{"formula": "Sr3Ti2O7 in the Ruddlesden-Popper structure", "case": "(001) film at -3% biaxial strain, space group Ccce, the ideal Ruddlesden-Popper cell's axes a ≤ b, single domain at 0 K and fixed strain", "xc": "DFT (PBEsol)", "remark": "the same calculation in r2SCAN+rVV10 missed its lab check", "directionally averaged static relative permittivity ε_r": 55.7, "out-of-plane static dielectric constant": 40.4, "static dielectric constant along a": 63.3, "static relative permittivity along the b axis": 63.3, "zero-frequency relative permittivity for E ∥ c": 40.4}
{"formula": "monoclinic Hf0.5Zr0.5O2, space group P21/c, doped with cobalt (6.25% of cation sites) and containing 3.12% compensating oxygen vacancies", "case": "zero pressure, one Hf15Zr15Co2O62 SQS", "xc": "DFT (PBEsol)", "mean strain-clamped static permittivity, electronic plus ionic": 19.0, "lowest principal static dielectric constant at constant strain": 16.0, "intermediate principal value of the clamped static dielectric tensor": 19.9, "largest principal static dielectric constant at fixed strain": 21.0}
{"formula": "perovskite phase of KTaO3", "case": "(001) film coherently strained by -2% in plane, P4mm, pseudocubic frame with a ≤ b, monodomain at 0 K and fixed strain", "xc": "r2SCAN+rVV10 with PBEsol's Born charges and ε∞", "remark": "this method missed its lab check; the cell is polar, so this may be a frozen ferroelectric's response; the soft mode is very sensitive to the pseudopotentials", "directionally averaged static relative permittivity ε_r": 40.9, "out-of-plane static dielectric constant": 30.8, "static dielectric constant along a": 45.9, "static relative permittivity along the b axis": 45.9, "zero-frequency relative permittivity for E ∥ c": 30.8}
{"formula": "3.12 cat.% Ca-doped tetragonal ZrO2 (P42/nmc) with 1.56% compensating plus 3.12% uncompensated vacancies on the O sites", "case": "zero pressure, one Zr31CaO61 SQS", "xc": "DFT (PBEsol)", "remark": "the same calculation in r2SCAN+rVV10 missed its lab check", "mean strain-clamped static permittivity, electronic plus ionic": 49.8, "lowest principal static dielectric constant at constant strain": 21.8, "intermediate principal value of the clamped static dielectric tensor": 57.1, "largest principal static dielectric constant at fixed strain": 70.6}
{"formula": "Al-doped anatase TiO2 with 4 Al substituting for Ti and 2 oxygen vacancies per 8 formula units", "case": "lowest-energy configuration found, relaxed to zero stress, space group P1, parent anatase axes with a ≤ b, single domain at 0 K and constant strain", "xc": "DFT (LDA)", "remark": "the same calculation in r2SCAN+rVV10 missed its lab check; the anatase cell is probably only metastable; the anatase cell is partly reconstructed", "directionally averaged static relative permittivity ε_r": 14.7, "static dielectric constant along a": 11.4, "static relative permittivity along the b axis": 16.7, "zero-frequency relative permittivity for E ∥ c": 16.1}
{"formula": "Pca2₁ Hf0.5Zr0.5O2 with 3.12% Mg on cation sites, compensated by vacancies on 1.56% of O sites", "case": "film orientation (001), +3% biaxial strain, Zr16Hf15MgO63 simulation cell, one quasi-random structure", "xc": "DFT (LDA)", "remark": "not checked against measurements", "mean strain-clamped static permittivity, electronic plus ionic": 26.0, "ε_⊥ (static, normal to the film plane, fixed strain)": 26.3, "one third of the trace of the optical dielectric tensor": 5.24, "ε_11^S (static, a = long axis)": 21.8, "clamped static relative permittivity along b": 30.0, "static k value along the polar c axis at fixed strain": 26.3}
{"formula": "monoclinic Hf0.5Zr0.5O2, space group P21/c, doped with lanthanum (6.25% of cation sites) and containing 1.56% compensating oxygen vacancies", "case": "on a (111) polar-phase template at 0% epitaxial strain, in its own energetically favored orientation, one Hf15Zr15La2O63 quasirandom configuration", "xc": "DFT (r2SCAN)", "remark": "not checked against measurements", "mean strain-clamped static permittivity, electronic plus ionic": 21.1, "clamped static out-of-plane κ for a long axis about 55° and a 2-fold axis about 55° to the film normal, the normal lying in the obtuse angle": 22.9, "one third of the trace of the optical dielectric tensor": 4.87, "lowest principal static dielectric constant at constant strain": 18.7, "intermediate principal value of the clamped static dielectric tensor": 21.1, "largest principal static dielectric constant at fixed strain": 23.5}
{"formula": "monoclinic P21/c ZrO2 co-doped with Zn (3.12%) and Mo (3.12%) on the cation sublattice", "case": "zero pressure, one Zr30ZnMoO64 SQS", "xc": "DFT (LDA)", "mean strain-clamped static permittivity, electronic plus ionic": 20.6, "lowest principal static dielectric constant at constant strain": 16.8, "intermediate principal value of the clamped static dielectric tensor": 21.5, "largest principal static dielectric constant at fixed strain": 23.4}